According to HSEsol, rhombohedral ordered Ga0.75Al0.25Sb [R3m, #160] has a computed E_gap of 0.88 eV.